formula	symmetry	case	functional	γ_surf [J/m^2]	expt.
(0001)-oriented alpha-quartz silicon dioxide surface	P3₁21, No. 152	thickness t = 9.2 Å	rigid-ion Morse (force field)	2.58	SiO2 (quartz, P3121): mean surface energy = 0.78 J/m² (powder)